Calculated properties

Crystal & Space group & Functional & Remark & Net magnetic moment [μB per atom] \\
\hline
Sr3Pd2O5 & Immm & r²SCAN & - & 0.00 \\
tetragonal BaOs$_4$Al$_4$ & P4/nmm, #129 & r²SCAN & - & 0.00 \\
orthorhombic GaTi$_2$VO$_8$ & Cmce, #64 & r²SCAN+rVV10 & - & 0.00 \\
orthorhombic SiTeS & Pnnn, #48 & r²SCAN+D4 & - & 0.00 \\
triclinic Mg$_4$AlTi$_7$O$_{16}$ & P$\bar{1}$, #2 & r²SCAN+U & the magnetic order is undecided & 0.04 \\
tetragonal Be$_2$BPN$_4$ & I$\bar{4}$2m, #121 & r²SCAN & - & 0.00 \\
monoclinic ordered CuBSe$_{0.5}$S$_{1.5}$ & C2, #5 & r²SCAN & - & 0.00 \\
tetragonal Zn$_2$Ta$_2$NF$_{11}$ & P4/mmm, #123 & HSE06 & - & 0.00 \\
monoclinic ScAgC$_6$Te$_2$ & P2$_1$/m, #11 & r²SCAN+rVV10 & - & 0.00 \\
tetragonal Rh$_2$Cu$_2$Zn$_2$Ge & I4/mmm, #139 & r²SCAN+rVV10 & - & 0.00 \\
monoclinic KLa$_4$In$_2$N$_3$ & P2$_1$/m, #11 & r²SCAN & the magnetic order is undecided & 0.00 \\
Ti5Os8Sn3 & Pm-3m & r²SCAN+rVV10 & - & 0.00 \\
hexagonal ThC & P6$_3$/mmc, #194 & r²SCAN & - & 0.00 \\
NaCu31O48 & R3 & r²SCAN+U & - & 0.00 \\
tetragonal CaMgGa$_4$Te$_8$ & P$\bar{4}$, #81 & r²SCAN & - & 0.00 \\
monoclinic Mg$_4$FeO$_5$ & Cm, #8 & r²SCAN+U & - & 0.27 \\
monoclinic Ba$_3$Ru$_8$O$_{24}$ & P2/m, #10 & r²SCAN & - & 0.00 \\
monoclinic KCa$_2$PdSbO$_6$ & C2/c, #15 & r²SCAN+rVV10 & - & 0.00 \\
trigonal Th$_2$ScBi$_2$Se & P$\bar{3}$m1, #164 & r²SCAN+rVV10 & - & 0.00 \\
triclinic GdBi$_{15}$Te$_{16}$Se$_{16}$ & P1, #1 & r²SCAN+rVV10 & the magnetic order is undecided & 0.15 \\
Hf2MoC3 & C2/m & r²SCAN & - & 0.00 \\
tetragonal Mg$_{14}$Zn$_{15}$Al$_2$Si$_{29}$P$_{60}$ & I$\bar{4}$, #82 & LAK & - & 0.00 \\
monoclinic W$_{31}$N$_{48}$ & C2, #5 & r²SCAN & the magnetic order is undecided & 0.02 \\
orthorhombic PaCoSi & Pnma, #62 & r²SCAN & - & 0.00 \\
trigonal MgAl$_4$O$_2$N$_4$H$_2$ & P$\bar{3}$m1, #164 & r²SCAN+rVV10 & - & 0.00 \\
Sr2Cu2CoO2S2 & I4/mmm & r²SCAN & - & 0.00 \\
Sc2MnRh & Fm-3m & r²SCAN & - & 1.00 \\
monoclinic AgSO$_4$ & P2$_1$/m, #11 & r²SCAN & - & 0.00 \\
monoclinic ordered Cs$_2$LiGa$_{0.75}$Al$_{0.25}$As$_2$ & C2, #5 & HSE06+D3 & - & 0.00 \\
monoclinic HfTe$_3$ & P2$_1$/m, #11 & optB86b-vdW & - & 0.00 \\
orthorhombic Pt$_3$BiSb$_2$ & Cmcm, #63 & PBEsol & - & 0.00 \\
monoclinic Al$_2$Te$_3$ & Cc, #9 & HSE06 & - & 0.00 \\